PBE+U predicts that europium iridium boride (EuIr12B6) (R-3m) has a largest atomic spin magnetic moment of 6.690 Bohr magnetons.

SevenNet-l3i5+D3(BJ) (machine-learned potential) gives indium gallium sulfide (InGaS2) (P63mc) a heat of formation of -0.63 eV atom⁻¹.

PET-OMat-S (machine-learned potential) predicts that Au2CuSn (P3m1) has a lowest zone-center optical phonon frequency (negative if imaginary) of 57.30 cm-1.

PBE gives Cd1 Mg1 S1 Se1 (P3m1) ((10-10) plane strained biaxially by +2.4%) (remark: without LO-TO splitting) a highest phonon wavenumber at q = 0 (without LO–TO splitting) of 285 cm-1.

PBEsol predicts that Al1 As1 Ga1 Sb1 (R3m) ((0001) plane strained biaxially by -3%) has a unit cell dimension a of 4.046 Å, a c lattice constant of 20.81 Å, a theoretical density of 4.954 g/cc, an average nearest-neighbour interatomic distance of 2.479 Å, a minimum distance from Al to its nearest neighbors of 2.467 Å and a longest Al bond length in the first coordination shell of 2.664 Å.

PBEsol predicts that Bi6 Se5 Te1 (P3m1) (remark: doubtful: it includes the strain energy of another functional's geometry) has a heat of formation of -0.29 eV atom⁻¹.

PBEsol gives Mn3Ru3In2C2 (Pmmm) (remark: not the ground state) a theoretical density of 9.448 g/cc, an average nearest-neighbour interatomic distance of 2.138 Å, a unit cell dimension a of 3.886 Å, a cell length b of 4.022 Å and a c lattice constant of 8.116 Å.

PBE+D3(BJ) predicts that tungsten trioxide (Cmcm) has a lowest zone-center optical phonon frequency (negative if imaginary) of -49.20 cm-1 and a mean high-frequency relative permittivity of 5.061. As measured, WO3 (P21/c) has an electronic permittivity of 5 (300 K).

PBEsol+SOC gives a sheet of Zn2NBr (-2% biaxial strain in its plane) (remark: doubtful) an ionization potential of 4.11 eV.

LDA gives titanium vanadium cobalt silicide (TiVCo2Si2) (P21/m) ((001) plane strained biaxially by +2%) a total energy per atom referenced to zero strain of 10.58 meV/atom and a mean in-plane normal stress in the tension-positive convention of 7.037 GPa.

PBE predicts that indium aluminum gallium oxide (InAl2GaO6) (R3) has a calculated E_g (direct) of 3.124 eV.

PBE gives copper gallium aluminum oxide (Cu2GaAlO4) (P-3m1) a Voigt–Reuss–Hill shear modulus of 67.86 GPa, a Young's modulus (Voigt–Reuss–Hill average) of 178.2 GPa, a stiffness matrix element C11 of 250.4 GPa, a stiffness matrix element C12 of 77.21 GPa and a stiffness matrix element C13 of 88.28 GPa.

PBEsol predicts that barium hydride chloride (P63/mmc) (using the SrHCl cell parameters) (remark: doubtful; without LO-TO splitting) has a highest phonon wavenumber at q = 0 (without LO–TO splitting) of 1167 cm-1.

PBE gives a sheet of YCl3 (+0.75% biaxial strain in its plane) a total energy per atom referenced to zero strain of 0.202 meV/atom and an average in-plane stress (tensile positive) of 0.181 N/m.

GW (G0W0 from PBE) gives B1 sodium fluoride a calculated band-gap energy of 10.64 eV. In the lab, NaF (Fm-3m) shows a band gap of 11.5 eV (approximate value).

PBE gives Ge1 Mg2 O6 Zr1 (R3) (remark: doubtful) a direction-averaged hole mass m_h (harmonic mean) of 1.732 m_e.